According to r2SCAN, the W_Cu substitutional defect at the Σ5(310)[001] STGB in fcc Cu (coverage of 1 W per 0.20 nm² of grain boundary, strained in tension perpendicular to the boundary at 0 K without Poisson contraction, 40-site bicrystal supercell with a smallest lateral dimension of 3.6 Å and boundaries separated by 12 Å) (remark: not checked against measurements) has an ideal tensile strength change vs. pristine GB of 25.3 %.